Simulation summary

Cd4AtCl7 (space group P1)
functional: optPBE-vdW
remark: doubtful
hole mass (harmonic mean over directions): 1.908 m_e

GaZnScCa, (110) slab, ≈7 Å thick, Ca → La substitution at the outermost Ca sites
functional: MS-PBEl
work function: 3.18 eV

Ag2O3 (space group Fdd2), (110) surface, 16.2 Å film
functional: r²SCAN+D4
electron affinity: 6.07 eV

Tl₂BaS₂ (space group R3̄m), Cd substituting for Tl, 1/14 substitution
functional: DFT (r2SCAN)
remark: doubtful: it includes the strain energy of another functional's geometry
substitution energy: 0.77 eV

ZrHfCl₄Br₄ (space group P2)
functional: PET-MAD-S 1.6+D3(BJ) (machine-learned potential)
shear modulus (Hill average): 6.73 GPa
Young's modulus (Hill average): 17.24 GPa
highest zone-centre vibration of the computed cell: 299.5 cm⁻¹
energy of mixing from HfCl2Br2 and ZrCl2Br2 in the P2/c structure: -0.729 meV/atom
Poisson's ratio (Hill average): 0.280

rock-salt SrS(001) surface, d_slab = 14.9 Å
functional: DFT (r2SCAN)
surface energy: 0.46 J/m²

RbKS (space group Pnma)
functional: rVV10
remark: doubtful: it includes the strain energy of another functional's geometry
energy of formation: -1.22 eV per atom

V₂Zr₃Ge₃ (space group P6₃/mcm), neutral vanadium vacancy defect, simulation box of 32 atoms
functional: DFT (r2SCAN)
mean outward shift of the defect site's first shell of neighbours: 0.023 Å
largest shift of a host atom: 0.026 Å